Computed values

Task: estimate the DFT (PBEsol) result for monoclinic GaAlO3 [C2/m, #12] (+1.5% biaxial strain in (001), no Poisson relaxation) (remark: doubtful).
Answer: mean biaxial stress (tension positive) 6.257 GPa

Q: What does DFT (PBEsol) give for hcp Y [P63/mmc, #194] ([11-20] axis strained uniaxially by -0.75%) (remark: without LO-TO splitting)?
A: The ω_max(Γ) is 152 cm-1.

Task: estimate the MACE-MPA-0 (machine-learned potential) result for La3YO6 [P3m1, #156] ([1-100] axis strained uniaxially by -3%).
Answer: ΔE vs. the undeformed cell 1.770 meV/atom and axial stress under uniaxial loading (tensile positive) -1.627 GPa

Task: estimate the PET-OMAD-S (machine-learned potential) result for TiTaSi2 [P-6m2, #187] ([11-20]–[0001] shear strain: +2.25%).
Answer: ΔE vs. the undeformed cell 3.594 meV/atom and stress in shear 3.377 GPa

Task: estimate the DFT (PBEsol) result for MgZnO2 [P3m1].
Answer: unit-cell parameter a 3.267 Å, lattice parameter c 5.130 Å, mass density 4.261 g cm⁻³, mean nearest-neighbor separation 1.973 Å, minimum first-shell distance around O 1.965 Å and largest O–ligand distance in the first coordination shell 1.989 Å

Q: What does AM05 give for La2PtAu [Amm2, #38] ([010]–[100] shear strain: +1.2%)?
A: The density of states within about 0.2 eV of the Fermi energy is 0.808 states/eV per atom, the ΔE vs. the undeformed cell is 0.441 meV/atom and the stress in shear is 0.466 GPa.

Q: What does DFT (PBEsol) give for Nb4O5S5 [P-1, #2] (remark: doubtful)?
A: The density of states within about 0.4 eV of the Fermi energy is 0.243 states/eV per atom.

Task: estimate the GFN1-xTB (tight binding) result for InGa3N3As [P3m1, #156] ([0001] axis strained uniaxially by +1.2%).
Answer: volume per atom 16 A^3/atom

Task: estimate the PBE+D3(BJ) result for In3Se2S [Cm] (+1% biaxial strain in the (100) plane).
Answer: unit-cell parameter a 20.05 Å, unit cell dimension b 4.027 Å, lattice parameter c 9.515 Å, mass density 5.155 g cm⁻³, mean nearest-neighbor separation 2.603 Å and minimum first-shell distance around In 2.542 Å

Q: What does GLLB-SC give for PbHgSe2 [R3m] (remark: doubtful)?
A: The average electron effective mass is 0.13 m_e.

Q: What does PBE+D3(BJ) give for HgO2 [Pa-3, #205] (remark: without LO-TO splitting)?
A: The ω_max(Γ) is 751 cm-1.

Task: estimate the PET-OMat-S (machine-learned potential) result for RuCo [P2/m, #10].
Answer: volume per atom 12 A^3/atom